Computed values

Formula	Symmetry	Case	Theory	Remark	Cleaving energy [J m-2]
C	R-3m, rhombohedral	two-dimensional (2D) nanosheet, 1-layer slab	rev-vdW-DF2	-	0.32
ordered WSe₁.₅S₀.₅	Cm, monoclinic	two-dimensional (2D) nanosheet, 1-layer slab	PBE+D3(BJ)	-	0.57
α-GeSe	Pnma	sheet, 3 layers	LDA	doubtful	0.40
AgP₂BiSe₆	R-3, rhombohedral	two-dimensional (2D) nanosheet, 1-layer slab	PBE+D3(BJ)	-	0.36